Computed values

triclinic C12H8Br2N4Ni [P-1]
functional: r²SCAN+rVV10
mean electron effective mass: 3.60 electron masses

triclinic C18H16N14O2Zn [P-1]
functional: r²SCAN+rVV10
mean electron effective mass: 2.70 electron masses

rhombohedral RbK2UF6 [R3]
functional: r²SCAN+U
mean electron effective mass: 0.62 electron masses

K6I5Br [C2/m]
functional: r²SCAN+rVV10
mean electron effective mass: 0.35 electron masses

orthorhombic La2Ga4O9 [Pbam]
functional: r²SCAN
mean electron effective mass: 0.40 electron masses

monoclinic Tl3Pm2HoSe6 [C2/m]
functional: r²SCAN+rVV10
mean electron effective mass: 0.78 electron masses

triclinic CuC2O2N2H10Cl2 [P-1]
functional: r²SCAN+rVV10
mean electron effective mass: 25.00 electron masses

KCa2Ta3O10 [P4/mmm]
functional: r²SCAN
mean electron effective mass: 0.44 electron masses

Ac2MnO2Se2 [P-4m2]
functional: r²SCAN
mean electron effective mass: 0.77 electron masses

tetragonal Li6NI2Br [I4/m]
functional: r²SCAN
mean electron effective mass: 0.34 electron masses

monoclinic MgNb2Rh3Sb3 [Cc]
functional: r²SCAN
mean electron effective mass: 0.73 electron masses

hexagonal La3AuSiS7 [P63]
functional: r²SCAN
mean electron effective mass: 1.20 electron masses

Ag2MgGeTe4 [I-42m]
functional: r²SCAN+rVV10
mean electron effective mass: 0.13 electron masses

trigonal Mn3SBr7 [P3]
functional: r²SCAN+U+rVV10
mean electron effective mass: 2.60 electron masses

trigonal RbLiRuCl6 [P312]
functional: r²SCAN+rVV10
mean electron effective mass: 13.00 electron masses

trigonal Cs2DyLuS4 [P-3m1]
functional: r²SCAN+rVV10
mean electron effective mass: 0.49 electron masses